DFT results

crystal & space group & system & method & result \\
\hline
C2HfTaV & R3m & - & LDA (VWN) & electronic DOS in a window of about ±0.2 eV centered on the Fermi energy 0.408 states/eV per atom \\
rock-salt CdTe & Fm-3m & - & DFT-LDA & electronic DOS in a window of about ±0.2 eV centered on the Fermi energy 0.451 states/eV per atom; average vF 6.022 10⁵ m/s \\
AlRu & Pm-3m & with the lattice vectors of RuSi & PW91 & electronic DOS in a window of about ±0.2 eV centered on the Fermi energy 0.748 states/eV per atom; average vF 5.827 10⁵ m/s \\
Ag2InTi & Fm-3m & - & WC & electronic DOS in a window of about ±0.2 eV centered on the Fermi energy 0.587 states/eV per atom; average vF 3.791 10⁵ m/s \\
PtAgCu2 & I-4m2 & - & DFT (PBE) & electronic DOS in a window of about ±0.2 eV centered on the Fermi energy 0.339 states/eV per atom; average vF 8.006 10⁵ m/s \\
rock-salt InTe & - & at a pressure of 4 GPa & DFT (PBEsol) & electronic DOS in a window of about ±0.2 eV centered on the Fermi energy 0.416 states/eV per atom; average vF 10.99 10⁵ m/s; ħω_p (directional average) 7.337 eV; orientation-averaged ρλ product 11.09 10⁻¹⁶ Ω m² \\
WTiC & R3m & - & PW91 & electronic DOS in a window of about ±0.2 eV centered on the Fermi energy 0.691 states/eV per atom; average vF 2.673 10⁵ m/s \\
hcp Hf & - & at a pressure of 3 GPa & DFT (PBE) & electronic DOS in a window of about ±0.2 eV centered on the Fermi energy 0.775 states/eV per atom; average vF 3.705 10⁵ m/s \\
CGe3 & P-4m2 & - & DFT (PBEsol) & electronic DOS in a window of about ±0.2 eV centered on the Fermi energy 0.110 states/eV per atom; GH 65.73 GPa; Young's modulus (Voigt–Reuss–Hill average) 162.2 GPa; elastic constant C11 180.1 GPa; elastic constant C12 54.88 GPa; elastic constant C13 65.46 GPa \\
TiAl2Ru3 & P4/mmm & - & r²SCAN+SOC & electronic DOS in a window of about ±0.2 eV centered on the Fermi energy 0.628 states/eV per atom \\
AlLi & Fd-3m & with the lattice vectors of LiZn & DFT (PBEsol) & electronic DOS in a window of about ±0.2 eV centered on the Fermi energy 0.162 states/eV per atom; average vF 5.283 10⁵ m/s \\
W2Zr & Fd-3m & under biaxial strain of -1% in the (110) plane & rev-vdW-DF2 & electronic DOS in a window of about ±0.2 eV centered on the Fermi energy 0.460 states/eV per atom \\